Sr7ZrSi6O21 (space group R-3) by r2SCAN+SOC -> valence-band spin-splitting energy 0.00 meV, valence-band spin-splitting strength α_v 0.00 eV Å, energy separation of the spin-split conduction bands 0.00 meV, linear spin-splitting coefficient of the conduction band 0.00 eV Å
GaInSeS2 (space group Cmc21) by r2SCAN+SOC -> valence-band spin-splitting energy 3 meV, energy separation of the spin-split conduction bands 0.00 meV
SrYbI4 (space group P2/m) by r2SCAN+SOC -> valence-band spin-splitting energy 0.00 meV, valence-band spin-splitting strength α_v 0.00 eV Å, energy separation of the spin-split conduction bands 0.00 meV, linear spin-splitting coefficient of the conduction band 0.00 eV Å
PbBaSiS4 (space group P21/m) by r2SCAN+SOC -> valence-band spin-splitting energy 0.00 meV, valence-band spin-splitting strength α_v 0.00 eV Å, energy separation of the spin-split conduction bands 0.00 meV, linear spin-splitting coefficient of the conduction band 0.00 eV Å